With MN15-L, we obtain for Al<sub>3</sub>InN<sub>5</sub>Sc (space group R3m, #160) a calculated band gap of 1.79 eV.